Calculated properties

crystal & symmetry & system & functional & remark & result & expt. \\
\hline
the reaction HI* → H* + I* on Si-terminated NiSi2(111) precovered with 6.9 I per nm² & - & 1.15 nm² cell & harmonic transition-state theory on optB88-vdW//rev-vdW-DF2 & the same calculation in rev-vdW-DF2 missed its lab check on clean surfaces' barriers; any barrier to entering the layer is left out & log10 of the reaction probability per collision from the gas (300 °C, if the layer doesn't block it) -3.2 & - \\
clean Si$_{0.5}$Ge$_{0.5}$(100)-p(2×2) with buckled dimers & - & C atom (in C4H10Ga; bonded to 2 H, C and Ga; one of 2 alike) of reacted GaEt3 (split into C4H10Ga (on Ge) and C2H5 (on Si)), coverage 0.82 per nm² & r2SCAN ΔSCF on r2SCAN+rVV10 geometries & not checked against measurements; one random arrangement of the alloy; other products may be lower & core-level C 1s binding-energy shift (relative to C bonded to 2 H, C and Ga in gaseous GaEt3) -0.70 eV; initial-state part of the C 1s shift (relative to C bonded to 2 H, C and Ga in gaseous GaEt3) 1.03 eV; final-state (screening) part of the C 1s shift (relative to C bonded to 2 H, C and Ga in gaseous GaEt3) -1.73 eV & - \\
ordered Hf$_{0.5}$Zr$_{0.5}$O$_2$ & Cmmm & Re atom occupying a Hf lattice site & G0W0@r2SCAN + r2SCAN relaxation energies & spin-orbit coupling matters here, and is left out; less sure for a partly filled d or f shell; the host's gap may be too narrow; not converged with the cell's size; not checked against measurements & transition level above valence band (+3/+2) 1.65 eV & - \\
Si$_3$H$_8$* → SiH$_3$SiH$_2$SiH$_2$* + H* on Co/Si-terminated CoSi(100) with 1.9 Cp/nm² preadsorbed & - & 1.56 nm² cell & r2SCAN+rVV10//rev-vdW-DF2 & the same calculation in rev-vdW-DF2 missed its lab check on clean surfaces' barriers; an adsorbate has partly split; the slab's lower magnetic state isn't used & reverse activation barrier from the separately adsorbed products 0.96 eV & - \\
non-crystalline Ga$_2$O$_3$ & - & Ga atom (bonded to 5 O at 1.87 to 1.97 Å), defect-free, quenched sample 7 & LAK on r2SCAN geometries & such values missed their lab check; a learned potential made the glass; the sign means little, as η is near 1 & quadrupole coupling C_Q of ⁷¹Ga 12.9 MHz & - \\
TiN & Fm-3m & (331) surface, unreconstructed, vicinal to Ti-ended (111), lowest-energy edge termination in PBEsol at midway chemical potentials, whose least coordinated atom is Ti with 3 neighbours, with 0.67 more N atoms per period than the crystal and its terraces would have & r2SCAN+rVV10 on rescaled PBEsol geometries & not checked against measurements; run without spin, though a magnetic state lies lower & work function 3.98 eV & TiN (Fm-3m): work function 4.7 eV \\
2H-AlN & - & Be atom occupying an Al lattice site adjacent to a Zr atom occupying an Al lattice site, in its lowest form at each charge & HSE06 & not checked against measurements & relaxation volume (charge +1, Fermi level at the valence band top) 6.6 Å³; relaxation volume (charge +1, Fermi level at the conduction band bottom) 13.6 Å³; slope of the formation energy with tensile biaxial strain in the (001) plane (charge +1, Fermi level at the valence band top) -44 meV/%; slope of the formation energy with tensile strain under uniaxial stress along [100] (charge +1, Fermi level at the valence band top, minimum over orientations) -18 meV/%; slope of the formation energy with tensile strain under uniaxial stress along [100] (charge +1, Fermi level at the valence band top, maximum over orientations) -14 meV/% & - \\
Cl adatom on freestanding monolayer 2H-WS$_2$ under 2% biaxial tensile strain & - & - & r2SCAN+rVV10 & - & most stable charge with Fermi level in mid gap 0.00 e & - \\
bare InAs(110) & - & reaction SiH4(g) → SiH3* + H* (dissociative adsorption; SiH3 goes to the As atom and H to the In atom) at two bonded surface atoms (bare In and bare As), 1.57 nm² cell & transition-state theory on HSE06-D3(BJ)//r2SCAN+rVV10 & r2SCAN+rVV10 missed its lab check on barriers & log10 of the rate of crossing the barrier in s⁻¹ (from the gas at 1 Torr, per free site, 400 °C) -3.7; log10 of the rate of crossing the barrier in s⁻¹ (from the gas at 1 Torr, per free site, 550 °C) -2.5; log10 of the rate of crossing the barrier in s⁻¹ (from the gas at 1 Torr, per free site, 700 °C) -1.7; log10 of the rate constant of crossing the barrier in s⁻¹ (from the adsorbed state, 400 °C) 2.6; log10 of the rate constant of crossing the barrier in s⁻¹ (from the adsorbed state, 550 °C) 4.2; log10 of the rate constant of crossing the barrier in s⁻¹ (from the adsorbed state, 700 °C) 5.4 & - \\
SH/H-terminated Ge(100)-(2×1), one SH and one H per dimer, with the SH groups all on one side of the row & - & etch step (*Ge)2(*GeH)Ge(SH) + HF(g) + H2O(g) → (*Ge)2(*GeH)GeF + H2O(g) + H2S(g) (HF replacing SH, with H2O as the proton's relay), at a site where one Ge atom starts bonded to S at 2.26, Ge at 2.45, Ge at 2.46, Ge at 2.50 Å, 1.28 nm² cell & r2SCAN+rVV10 & - & length of the new Ge-F bond in the product 1.76 Å & - \\
cleavage of hydrogen from surface-bound CH$_3$CC, with CH$_2$CC and H both staying adsorbed, on Ni$_2$Al$_3$(10-11) terminated by aluminum & - & - & rev-vdW-DF2 & - & C-H distance in the transition state (breaking bond) 1.62 Å; magnitude of the transition state's imaginary frequency (rigid slab) 1186 cm-1; net Bader charge on the adsorbate in the transition state -3.10 e; zero-point correction to the forward barrier -0.18 eV & - \\
4H-SiC(0001) with a full H monolayer on the surface Si atoms, after 12.2 nm⁻² of the H have been replaced by Cl & - & removal of one surface atom as SiCl(g), 0.98 nm² cell & RPBE//r2SCAN+rVV10 & not checked against measurements; a rebuilt layer, which a real surface needn't reach; an upper bound; on the hexagonally stacked one of this polytype's two terraces & removal energy (at the easiest site found, with any ligands taken from the surface) 6.59 eV & - \\
pristine (111) facet of Al & - & ordered monolayer of the phosphonic acid C10H6F17O3P (R-PO(OH)2 → RPO3* + H2, R = 1H,1H,2H,2H-perfluorodecyl), 2.42 molecules per nm², 1 per cell & BEEF-vdW on rev-vdW-DF2 geometries & this kind of calculation missed its lab check; such changes were mostly too negative; a thicker slab binds a little more weakly & change in work function on coating 0.60 eV & - \\
IrAl & Pm-3m & Hf atom occupying an Al lattice site & r²SCAN & not checked against measurements; the ideal crystal is unstable in this method & solution energy (against bulk Hf and bulk Al) 0.75 eV & - \\
Au & Fm-3m & P_Au at the 60° 1/2⟨110⟩ dislocation, Burgers vector 1/2⟨110⟩, line along ⟨110⟩, glide plane (111), one defect per 8.7 Å of line & RPBE on PBEsol geometries & the same calculation in r2SCAN missed its lab check in other metals & binding energy to the dislocation (positive if they attract) 0.20 eV & - \\
an extra Co atom in amorphous LaAlO3 & - & charge +2, mean over cells & PBEsol on r2SCAN geometries & not checked against measurements; a learned potential made the glass; a lower path may be missing & barrier to migrate 10 Å from its lowest site 1.98 eV & - \\
β-Si3N4(0001) with 6.0 NH2 and 6.0 NH per nm² & - & band of the antisymmetric N-H stretch of NH2 bonded to Si (one mode per cell) at the reacting site after the step N-HfCl(NH2)2* + NH3 → N-Hf(NH2)3* + HCl (earlier: HfCl4 binds at N-H and loses Cl as HCl, then NH3 replaces the grafted group's Cl with NH2, releasing HCl (twice)), 1.5 nm² cell & GGA-PBEsol & such values missed their lab check in r2SCAN+rVV10; the product may have lower forms & harmonic wavenumber 3495 cm-1 & - \\
Rh(EtCp)(chd) adsorbed on Rh(211) precovered with 7.9 O per nm² & - & 1.78 nm² cell, chd: 1,3-cyclohexadiene & optB88-vdW//rev-vdW-DF2 & the same calculation in rev-vdW-DF2 missed its lab check on clean surfaces; the layer rearranges into a higher form than its reference, and a lower one may exist; an adsorbate's ring lies on the surface, and has nearly left its metal & adsorption energy (negative if bound) -1.46 eV; change in adsorption energy from the clean surface (positive if weaker) 2.11 eV & - \\
V_O near the a-SiO$_2$/1L-MoS$_2$ interface & - & 3.5 Å into the amorphous SiO2 from interface 2, at a site bonded to 2 Si & HISS & one site in one model; shallow levels aren't counted; includes a wider rearrangement of the stack & stable charge with the Fermi level at the VBM of monolayer MoS2 2 e; stable charge with the Fermi level at the CBM of monolayer MoS2 0.00 e & - \\
metathesis reaction GaH(CH$_3$)$_2$ + SiH$_4$ → GaH$_2$(CH$_3$) + SiH$_3$CH$_3$ in the gas phase & - & - & CCSD(T)//ωB97X-D3(BJ) & not checked against measurements; its basis overbinds saddles with such heavy atoms, so the barrier is probably too low & activation enthalpy at 298 K (from separated reactants, singlet path) 112.4 kJ/mol & - \\
CdS & P6$_3$mc & wurtzite structure, in tension along [10-10], other stresses relaxed & RPBE & - & true tensile stress (at 15% tensile strain) 6.39 GPa; true tensile stress (at 15.7% tensile strain) 6.41 GPa; true tensile stress (at 16.2% tensile strain) 6.36 GPa; true tensile stress (at 16.9% tensile strain) 6.22 GPa; true tensile stress (at 17.5% tensile strain) 5.48 GPa & - \\
amorphous indium-gallium oxide (1:5 In:Ga) & - & O atom (bonded to 3 Ga at 1.88 to 2.08 Å), defect-free, quenched sample 5 & r2SCAN with semicore states & such values missed their lab check; a learned potential made the glass & quadrupole coupling C_Q of ¹⁷O 4.26 MHz & - \\
RhSi & P2$_1$3 & isolated [100] nanowire with a diameter of 1.69 nm, made, 82 atoms per repeat, as Rh41Si41 & r²SCAN & - & share of the bulk's bonds lost in the ideal cut (bonds of up to 2.98 Å) 15 %; share of undercoordinated atoms in the ideal cut 49 % & - \\
pristine (110) facet of Nb & - & ordered monolayer of the thiol C6H6S (R-SH → RS* + ½ H2, R = phenyl), 4.34 molecules per nm², 2 per cell & optB88-vdW on rev-vdW-DF2 geometries & not checked against measurements; noisy by about 0.05 eV & work function of the uncoated surface 4.71 eV & - \\
In-Ga-Zn oxide (amorphous, 3:1:2 metal atomic ratio) & - & H on metal at an O vacancy holding two H (charge +2) & HSE06 on r2SCAN geometries & such values missed their lab check, which had only other elements; a learned potential made the glass; some sites include a lasting rearrangement of the glass & size of the quadrupole coupling C_Q of ²H (mean over 7 sites) 0.048 MHz; size of the quadrupole coupling C_Q of ²H (lowest of 7 sites) 0.028 MHz; size of the quadrupole coupling C_Q of ²H (highest of 7 sites) 0.070 MHz; scatter (1σ) of the size of the quadrupole coupling C_Q of ²H (over 7 sites) 0.015 MHz & - \\
polar Pca2₁ HfO$_2$ with cation-site Gd and anion-site F fractions of 12.5% and 6.25% respectively & - & stress-free, one quasi-random Hf28Gd4O60F4 cell, lowest unconstrained path found for polarization reversal in 32 formula units & GGA-PBEsol & not checked against measurements & switching barrier 58.6 meV per formula unit & - \\
gaseous VO(OEt)3 & - & name: triethoxooxovanadium & ωB97M-V without VV10//ωB97X-D3(BJ) & - & dipole moment 1.03 D & - \\
amorphous In-Ga oxide (In:Ga = 2:1) & - & Ga atom (neighbours O at 1.85, 1.87 and 1.87 Å; H at 1.58 Å; nearest metal Ga at 2.88 Å; 1.58 Å from the defect) at interstitial H (charge -1; as H on metal; nearest metals Ga at 1.6 Å, In at 2.3 Å, In at 2.9 Å, In at 3.5 Å and In at 3.6 Å) & LAK ΔSCF on r2SCAN geometries & not checked against measurements; a learned potential made the glass; usually not the lowest form at this charge; includes a lasting rearrangement of the glass; without the cell's charged background, about 0.2 eV higher per unit of positive charge & core-level Ga 2p binding-energy shift (relative to its element's mean in the defect-free film) -0.24 eV & - \\
alpha-Al$_2$O$_3$ & - & Ga atom occupying an Al lattice site adjacent to a Zn atom occupying an Al lattice site, charge 0, spin 1/2, about C1 symmetry, nucleus: Al with 6 O at 1.85 to 1.96 Å, 1.92 Å from the atom with the most spin & HSE06 & HSE06, which gave the structure, may spread the hole too far; the isotropic part lacks core polarization & principal ²⁷Al hyperfine value (smallest in size) -12.8 MHz; principal ²⁷Al hyperfine value (middle in size) -15.2 MHz; principal ²⁷Al hyperfine value (largest in size) -15.4 MHz & - \\
homogeneous gas-phase protolytic reaction between TaH$_3$(CH$_3$O)$_2$ and H$_2$ producing TaH$_4$(CH$_3$O) and CH$_3$OH & - & - & transition-state theory with Eckart tunneling on PBE0-D3(BJ)//ωB97X-D3(BJ) & the same calculation in ωB97M-V missed its lab check on rates & log10 of the rate constant in cm³ molecule⁻¹ s⁻¹ (100 °C, high-pressure limit) -34.4; log10 of the rate constant in cm³ molecule⁻¹ s⁻¹ (200 °C, high-pressure limit) -28.5; log10 of the rate constant in cm³ molecule⁻¹ s⁻¹ (300 °C, high-pressure limit) -24.8; log10 of the rate constant in cm³ molecule⁻¹ s⁻¹ (400 °C, high-pressure limit) -22.6 & - \\
amorphous indium-zinc oxide (1:3 In:Zn) & - & O atom (bonded to 4 Zn; 3.26 Å from the defect) at an O vacancy holding one H (charge +1; as H on metal; the missing O was bonded to 2 In and 2 Zn; nearest metals Zn at 1.9 Å, Zn at 2.2 Å, In at 2.4 Å, In at 2.4 Å and Zn at 3.1 Å) & r²SCAN & not checked against measurements; a learned potential made the glass; without the cell's charged background, about 0.2 eV higher per unit of positive charge; with the core hole its sign may differ & initial-state O 1s binding-energy shift (relative to its element's mean in the defect-free film) 0.17 eV; initial-state O 1s binding-energy shift (relative to the same atom without the defect) 0.06 eV & - \\
gaseous Te(NHMe)(NEtMe) & - & name: (ethylmethylamido)(methylamido)tellurium & binary-encounter-Bethe (BEB) theory on G0W0 levels//ωB97X-D3(BJ) & this method missed its lab check & peak total electron-impact ionization cross section 22.9 Å² & - \\